Within HSE06 ΔSCF on r2SCAN geometries, an O atom (neighbours Ga at 1.96 Å (which has 6 O), In at 2.10 Å (6 O), In at 2.14 Å (5 O); 2.59 Å from the defect) at interstitial H (charge -1; as H on metal; nearest metals In at 1.8 Å, In at 1.8 Å, Ga at 2.7 Å, Ga at 3.1 Å and In at 3.2 Å) in amorphous InGaZnO4 (remark: not checked against measurements; a learned potential made the glass; usually not the lowest form at this charge; without the cell's charged background, about 0.2 eV higher per unit of positive charge) is found to have an oxygen 1s core-level binding energy minus its mean value in the film without defects of -1.06 eV.